With r2SCAN meta-GGA, we obtain for a (100) slab of Bi5 Hg1 Na6 (No. 65) an E_surf of 0.27 J/m^2.
With r²SCAN+rVV10, we obtain for a (201) slab of rubidium tungstate (Rb2WO4) (No. 12) an E_surf of 0.39 J/m^2.
Calculations on a (103) slab of ordered SiSe0.5S0.5 (No. 11) with r²SCAN+rVV10 yield an E_surf of 0.53 J/m^2.
Calculations on a (110) slab of ordered Mg0.25Hg0.25Cd0.5Se (No. 121) with r2SCAN meta-GGA yield an E_surf of 0.36 J/m^2.
Calculations on a (111) slab of Cs1 I3 Zn1 (No. 36) with r²SCAN+rVV10 yield an E_surf of 0.22 J/m^2.
Calculations on a (001) slab of Hf2 Se3 (No. 9) with r²SCAN+rVV10 yield an E_surf of 0.89 J/m^2.
Calculations on the (20-21) surface of hexagonal WC (P-6m2) with r2SCAN meta-GGA yield an E_surf of 3.92 J/m^2. When WC (P-6m2) is measured, the mean surface energy is 2.8 J/m².
With r2SCAN meta-GGA, we obtain for a (100) slab of Ag3 Hf1 Na1 Te4 (No. 215) (remark: may be polar) an E_surf of 0.66 J/m^2.
Calculations on a (11-3) slab of Ca1 La2 O6 Ti1 (No. 14) with r2SCAN meta-GGA yield an E_surf of 0.97 J/m^2.
With r2SCAN meta-GGA, we obtain for a (11-21) slab of In1 Nd1 Pt1 (No. 189) an E_surf of 1.08 J/m^2.
Calculations on a (010) slab of Ag1 Cd2 Se4 Tl1 (No. 8) with r²SCAN+rVV10 yield an E_surf of 0.40 J/m^2.
Calculations on the (100) surface of Pb2PtO6 (Pnnm) with r2SCAN meta-GGA yield an E_surf of 0.84 J/m^2.
With r2SCAN meta-GGA, we obtain for a (101) slab of Ba3 O5 Ti1 (No. 140) an E_surf of 0.69 J/m^2.
Calculations on the (510) surface of Mg2Cd3Se5 (Cmc21) with r2SCAN meta-GGA yield an E_surf of 0.39 J/m^2.
With r²SCAN+rVV10, we obtain for a (118) slab of Ga2 In1 Pd7 (No. 139) an E_surf of 1.60 J/m^2.
With r2SCAN meta-GGA, we obtain for the (100) surface of cubic SrTiO3 (Pm-3m) an E_surf of 1.35 J/m^2.
With r2SCAN meta-GGA, we obtain for a (021) slab of Ni3 Sb1 (No. 59) (nonmagnetic calculation) an E_surf of 1.35 J/m^2.
Calculations on the (113) surface of NiIr3Si2 (P-4m2) (no spin) with r2SCAN meta-GGA yield an E_surf of 2.17 J/m^2.
With r2SCAN meta-GGA, we obtain for the (021) surface of CaBe2Te3 (Cc) an E_surf of 0.35 J/m^2.
Calculations on a (010) slab of Cl4 I1 Tl1 (No. 70) with r2SCAN meta-GGA yield an E_surf of 0.07 J/m^2.
With r2SCAN meta-GGA, we obtain for a (310) slab of Al8 Cu4 Lu1 (No. 139) an E_surf of 1.34 J/m^2.
With r²SCAN+rVV10, we obtain for a (10-11) slab of rubidium tetrafluoroaluminate (RbAlF4) (No. 189) an E_surf of 0.55 J/m^2.
Calculations on a (20-21) slab of hexagonal molybdenum phosphide with r2SCAN meta-GGA yield an E_surf of 2.26 J/m^2.
With r2SCAN meta-GGA, we obtain for the (100) surface of SnPN3 (P21) an E_surf of 1.13 J/m^2.